First-principles data

compound; symmetry; theory; remark; heat of formation [eV per atom]
Rb2AgCrI6; P-3m1; SevenNet-l3i5 (machine-learned potential); -; -0.92
Pb2CdO3; I4/mmm; DFT-LDA; doubtful: it includes the strain energy of another functional's geometry; -1.18
PtCuGaZn; F-43m; MACE-MPA-0 (machine-learned potential); -; -0.35
ZrCo7; Fm-3m; OFR2; -; 0.04